Calculations on F$_\text{Te}$ in zinc blende CdTe (space group F$\bar{4}$3m, No. 216) (charge +1, atom: Cd with 3 Te at 2.76 Å, 4.1 Å from the defect) with r2SCAN meta-GGA yield a QTAIM atomic charge of Cd in the ground state of 0.59 e and a change in Cd Bader charge relative to the perfect crystal of -0.01 e.